Formula & Symmetry & System & Method & Remark & Result \\
\hline
4H-SiC & P63mc & Mn on Si's site, on the hexagonal site of Si, net spin 2 μB at charge +1 and 3 μB at charge 0 & DD-r2SCAN & such values missed their lab check & vertical emission energy for radiative capture of an electron by the defect in charge state +1 1.92 eV; Franck-Condon photoionization energy for electron release from charge 0 2.67 eV; vertical luminescence energy for valence-band hole capture, initial defect charge 0 0.83 eV; vertical hole photoionization energy of the defect in charge state +1 1.58 eV \\
beta-Si3N4 & P63/m & Re on Si's site, net spin 1 μB at charge -4 and 2 μB at charge -5, in a metastable form at charge -4 & HISS & one charge is never the lowest (negative U); a lower electronic state was found; an unsure charge correction; such values missed their lab check & vertical emission energy for radiative capture of an electron by the defect in charge state -4 1.03 eV; Franck-Condon photoionization energy for electron release from charge -5 2.32 eV; vertical luminescence energy for valence-band hole capture, initial defect charge -5 4.31 eV; vertical hole photoionization energy of the defect in charge state -4 5.59 eV \\
monoclinic HfO$_{2}$ & - & substitutional Ru impurity at the Hf site (RuHf), overall spin moment 3 μB when the defect charge is +1, 2 μB when it is 0 & DFT (r2SCAN) & such energies were too low in their lab check & vertical emission energy for radiative capture of an electron by the defect in charge state +1 2.48 eV; Franck-Condon photoionization energy for electron release from charge 0 3.91 eV \\
wurtzite GaN & P63mc & interstitial Ti, net spin 1 μB at charge +3 and 2 μB at charge +2 & DD-r2SCAN & such values missed their lab check & vertical emission energy for radiative capture of an electron by the defect in charge state +3 0.56 eV; Franck-Condon photoionization energy for electron release from charge +2 2.49 eV; vertical luminescence energy for valence-band hole capture, initial defect charge +2 1.20 eV; vertical hole photoionization energy of the defect in charge state +3 3.13 eV \\
β-Ga$_{2}$O$_{3}$ & C2/m & substitutional N impurity at the O site (NO), oxygen site having 3 gallium neighbours, mean distance 1.91 Å, excess of spin-up over spin-down worth 1 μB at charge +4 and 0 μB at charge +3 & DFT (r2SCAN) & it has rearranged away from the named sites; the same atoms are lower as another defect; one charge is never the lowest (negative U); the spin is unsure; such energies were too low in their lab check & vertical emission energy for radiative capture of an electron by the defect in charge state +4 1.25 eV \\
Si-I & - & complex formed by interstitial O and interstitial C (O$_{\mathrm{i}}$–C$_{\mathrm{i}}$), overall spin moment 1 μB when the defect charge is +1, 0 μB when it is 0 & HISS & such values missed their lab check & vertical emission energy for radiative capture of an electron by the defect in charge state +1 0.71 eV; Franck-Condon photoionization energy for electron release from charge 0 0.98 eV; vertical luminescence energy for valence-band hole capture, initial defect charge 0 0.44 eV; vertical hole photoionization energy of the defect in charge state +1 0.71 eV \\
quartz (SiO$_{2}$) & P3$_{2}$21 & complex formed by interstitial H and a substitutional Hf impurity at the Si site (H$_{\mathrm{i}}$–Hf$_{\mathrm{Si}}$), overall spin moment 0 μB when the defect charge is +1, 1 μB when it is 0 & HISS & one charge is never the lowest (negative U); such values missed their lab check & vertical emission energy for radiative capture of an electron by the defect in charge state +1 0.83 eV; Franck-Condon photoionization energy for electron release from charge 0 4.47 eV; vertical luminescence energy for valence-band hole capture, initial defect charge 0 4.50 eV; vertical hole photoionization energy of the defect in charge state +1 8.14 eV \\